Computed values

Task: estimate the DFT (r2SCAN) result for the bound He–vacancy pair, with the vacancy on the Si site, in orthorhombic Si1 Ti1 (space group Pnma) (He at a site neighboring 3 Ti).
Answer: energy quantum of the softest of the three localised helium vibrations with the host held fixed 34 meV, ħω_2 of He in the frozen host (ω$_{1}$ ≤ ω$_{2}$ ≤ ω$_{3}$) 39 meV and highest He vibrational frequency ħω in the rigid-lattice approximation 83 meV

Task: estimate the DFT (r2SCAN) result for the bound He–vacancy pair, with the vacancy on the Si site, in orthorhombic Si2 Ti1 (space group Cmcm) (most stable Si vacancy site, He with 6 Ti and 6 Si neighbors).
Answer: energy quantum of the softest of the three localised helium vibrations with the host held fixed 38 meV, ħω_2 of He in the frozen host (ω$_{1}$ ≤ ω$_{2}$ ≤ ω$_{3}$) 57 meV and highest He vibrational frequency ħω in the rigid-lattice approximation 64 meV

Task: estimate the DFT (r2SCAN) result for a He interstitial ($\mathrm{He_{i}}$) in cubic Al (space group Fm$\bar{3}$m) (a further low-energy defect structure, 4 Al adjacent to the He atom, which lies 1.72 Å from the closest ideal Al site).
Answer: energy quantum of the softest of the three localised helium vibrations with the host held fixed 40 meV, ħω_2 of He in the frozen host (ω$_{1}$ ≤ ω$_{2}$ ≤ ω$_{3}$) 40 meV and highest He vibrational frequency ħω in the rigid-lattice approximation 40 meV

Task: estimate the DFT (r2SCAN) result for He trapped at a vacancy of Ta in TaN (space group P-62m) (the lowest of the inequivalent Ta sites, He next to 6 N and 2 Ta).
Answer: energy quantum of the softest of the three localised helium vibrations with the host held fixed 61 meV, ħω_2 of He in the frozen host (ω$_{1}$ ≤ ω$_{2}$ ≤ ω$_{3}$) 61 meV and highest He vibrational frequency ħω in the rigid-lattice approximation 78 meV